DFT results

LaPtZn [P6̄m2] / OFR2 / heat of formation -0.9 eV atom⁻¹
IrSiS [P21/c] / DFT (PBEsol) / heat of formation -0.7 eV atom⁻¹
Ba₂Fe₂Rh₂BiAs₃ [C2] / r2SCAN meta-GGA / heat of formation -0.5 eV atom⁻¹
Ag₃BiS₄ [I4̄2m] / MS1 / heat of formation 0.0 eV atom⁻¹
CoRh₂Pt [I4̄m2] / RPA@PBEsol (remark: doubtful: it includes the strain energy of another functional's geometry) / heat of formation 0.0 eV atom⁻¹
Hf₅NbPd₂ [I4/mmm] / r2SCAN meta-GGA / heat of formation -0.3 eV atom⁻¹
AgHg₂InTeSe₃ [Cm] / LAK (remark: doubtful: it includes the strain energy of another functional's geometry) / heat of formation -0.3 eV atom⁻¹
LaTaN₂O [Fmm2] / r2SCAN meta-GGA / heat of formation -2.2 eV atom⁻¹
BeMgZn₂Te₄ [P4̄2m] / HSE06 hybrid DFT / heat of formation -0.7 eV atom⁻¹
TiTaMg2 [P4/mmm] / SCAN+rVV10 (remark: doubtful: it includes the strain energy of another functional's geometry) / heat of formation 0.2 eV atom⁻¹
AuIrO₂ [P6₃/mmc] / DFT-LDA / heat of formation -0.5 eV atom⁻¹
ScTa₃Ag₄ [I4mm] / DFT (PBEsol) / heat of formation 0.1 eV atom⁻¹